{"compound": "magnesium cadmium zinc telluride (MgCd₅ZnTe₇)", "space_group": "R3m, No. 160", "system": "+1% uniaxial strain along [11-20]", "method": "r²SCAN", "lattice constant a [Å]": 4.577, "lattice constant c [Å]": 78.55, "density [g/cm³]": 5.363, "mean distance to the nearest neighbour [Å]": 2.789, "shortest distance from Te to its first shell of neighbours [Å]": 2.653, "longest distance from Te to its first shell of neighbours [Å]": 2.840}
{"compound": "Zr-Ir-Ga compound ZrIr₃Ga₂", "space_group": "P4/mmm, No. 123", "system": "at 5 GPa", "method": "HSE06", "density of states within about 0.2 eV of the Fermi level [states/eV per atom]": 0.203, "shear modulus (Hill average) [GPa]": 111.6, "Young's modulus (Hill average) [GPa]": 293.4, "elastic constant C13 [GPa]": 193.8, "elastic constant C33 [GPa]": 431.3, "elastic constant C44 [GPa]": 102.0}
{"compound": "Pt-Al compound Pt₇Al", "space_group": "Fm3̄m, No. 225", "system": "at 4 GPa", "method": "LDA", "calculated band gap [eV]": 0.0}
{"compound": "ZrTi7Au2Ag2", "space_group": "I4mm", "system": "+1.5% biaxial strain in the (001) plane", "method": "SevenNet-l3i5 (machine-learned potential)", "volume [Å³/atom]": 18}
{"compound": "vanadium indium oxide (V₂InO₆)", "space_group": "C2/m, No. 12", "system": "+1.5% biaxial strain in the (001) plane", "method": "PET-OMat-S (machine-learned potential)", "energy relative to the unstrained cell [meV/atom]": 4.475, "mean in-plane stress, positive in tension [GPa]": 3.975}
{"compound": "chromium iridium telluride (CrIrTe)", "space_group": "Cmcm, No. 63", "system": "at 6 GPa", "method": "r2SCAN+D3(BJ)", "longest distance from Cr to its first shell of neighbours [Å]": 2.732, "change in volume [%]": -8.198}
{"compound": "yttrium copper oxide (YCuO₃)", "space_group": "R3̄c, No. 167", "method": "r²SCAN", "lattice constant a [Å]": 5.426, "lattice constant c [Å]": 12.52, "density [g/cm³]": 6.254, "mean distance to the nearest neighbour [Å]": 2.001}
{"compound": "palladium germanide (PdGe₂)", "space_group": "Cmce, No. 64", "system": "+4.5% uniaxial strain along [001], other dimensions held", "method": "r²SCAN", "density of states within about 0.4 eV of the Fermi level [states/eV per atom]": 0.360, "energy relative to the unstrained cell [meV/atom]": 18.41, "uniaxial stress, positive in tension [GPa]": 7.022}